First-principles data

## FeMn2Ni (P2/m), on the lattice of FePd2Ni
AM05 results
density of states within about 0.2 eV of the Fermi level: 1.677 states/eV per atom
mean Fermi velocity: 1.835 10⁵ m/s
spin polarisation near the Fermi level: -12.80 %
largest spin moment on one atom: 2.960 μB

## CaTiH5 (Imma, no. 74)
hybrid DFT (HSE06) results
largest spin moment on one atom: 0.614 μB

## KCu2PSe4 (I222, no. 23)
hybrid DFT (HSE06) results
computed band gap: 1.70 eV

## BaCu4P2 (R-3m, no. 166), biaxially strained by -3% in the (0001) plane
DFT (PBEsol) results
density of states within about 0.2 eV of the Fermi level: 0.322 states/eV per atom
energy relative to the unstrained cell: 21.60 meV/atom
mean in-plane stress, positive in tension: -7.177 GPa